First-principles data

DFT (r2SCAN) gives La₄Y₂SbP₃ (Amm2, No. 38) a heat of formation of -1.4 eV per atom.
DFT-LDA predicts that ScTaCo₂Bi₂ (Pmn2₁, No. 31) (remark: doubtful: it includes the strain energy of another functional's geometry) has a heat of formation of -0.3 eV per atom.
DFT (PBEsol) gives GeBiTe₃ (C2/m, No. 12) a heat of formation of -0.1 eV per atom.
vdW-DF-C09 gives Pb4Cd2Te3Se3 (C2) a heat of formation of -0.4 eV per atom.
MACE-MPA-0 (machine-learned potential) predicts that Cu3P (P63cm) has a heat of formation of 0.0 eV per atom. When it is measured, the formation enthalpy is -151.5 kJ/mol (298 K).
vdW-DF-cx gives Sr₃Cu₂Sn₄ (C2/m, No. 12) (remark: doubtful: it includes the strain energy of another functional's geometry) a heat of formation of -0.5 eV per atom.
DFT (PBEsol) gives Ti₂NiZn₅ (I4/mmm, No. 139) a heat of formation of -0.2 eV per atom.
vdW-DF-C09 gives trisilver tetroxide (Ag₃O₄) (P2₁/c, No. 14) a heat of formation of -0.2 eV per atom.
MACE-MPA-0 (machine-learned potential) predicts that HfPdNiAl (P3̄m1, No. 164) has a heat of formation of -0.7 eV per atom.
TM gives Hf3Sc3Ru4Ga2 (I4/mmm) a heat of formation of -0.7 eV per atom.
BLYP+D3 predicts that Sr₂HgAsSb (Cmc2₁, No. 36) (remark: doubtful: it includes the strain energy of another functional's geometry) has a heat of formation of -1.0 eV per atom.
MACE-MPA-0 (machine-learned potential) gives inverse Heusler Mn₂CoGe a heat of formation of -0.2 eV per atom.
DFT (r2SCAN) predicts that Mg₄Cd₄S₄Te₃Se (I4/mmm, No. 139) has a heat of formation of -0.9 eV per atom.
GAM gives Ag₂HgSnS₂Se₂ (P1, No. 1) a heat of formation of -0.2 eV per atom.
hybrid DFT (HSE06) predicts that Ca3Ga4Si2 (C2/m) (remark: doubtful: it includes the strain energy of another functional's geometry) has a heat of formation of -0.5 eV per atom.
r2SCAN+D3(BJ)-ATM gives ZrBrCl (P2₁/m, No. 11) a heat of formation of -1.8 eV per atom.
MACE-MPA-0 (machine-learned potential) gives Hf₆AlInP₂ (Amm2, No. 38) a heat of formation of -0.6 eV per atom.
r2SCAN+rVV10 gives Zr₂Pt₂S₃Se₅ (Pm, No. 6) a heat of formation of -1.0 eV per atom.
SCAN+rVV10 predicts that Ti₃Ag (P4/nmm, No. 129) (remark: doubtful: it includes the strain energy of another functional's geometry) has a heat of formation of 0.0 eV per atom.
r2SCAN+D3(BJ)-ATM gives K₂PtSb₂ (Cmcm, No. 63) a heat of formation of -0.6 eV per atom.
hybrid DFT (HSE06) gives TaCoNi₂ (I4̄m2, No. 119) (remark: doubtful: it includes the strain energy of another functional's geometry) a heat of formation of -0.1 eV per atom.
LAK gives MoWCoNi2Si4 (Cm) (remark: doubtful: it includes the strain energy of another functional's geometry) a heat of formation of 0.1 eV per atom.
DFT (PBEsol) predicts that CaZnAs (C2/m, No. 12) has a heat of formation of -0.8 eV per atom.
DFT (r2SCAN) gives Fe₂BiSbO₈ (Immm, No. 71) (remark: not the ground state) a heat of formation of -1.4 eV per atom.
DFT (r2SCAN) predicts that Sr₈Cd₂In₂Sn₃Si (Fmm2, No. 42) has a heat of formation of -0.6 eV per atom.
r2SCAN+D3(BJ) predicts that Cd2V2O7 (C2/m) has a heat of formation of -2.2 eV per atom.
DFT (PBEsol) predicts that Zr3VN (C2/m) has a heat of formation of -0.7 eV per atom.
DFT (r2SCAN) predicts that Nb₃FeCu (Fmmm, No. 69) has a heat of formation of 0.2 eV per atom.
MACE-MPA-0 (machine-learned potential) gives Fe₂Ni₅ (R3̄m, No. 166) a heat of formation of 0.0 eV per atom.
vdW-DF2 gives Mg2Pd4In3 (P-3m1) (remark: doubtful: it includes the strain energy of another functional's geometry) a heat of formation of -0.4 eV per atom.
DFT-LDA gives an ultrathin sheet of SnTiNb₂S₈ (C2, No. 5) (1 ML) (remark: doubtful: it includes the strain energy of another functional's geometry) a heat of formation of -1.0 eV per atom.
DFT (r2SCAN) predicts that Li₄Ge₂S₅O (Cm, No. 8) has a heat of formation of -1.1 eV per atom.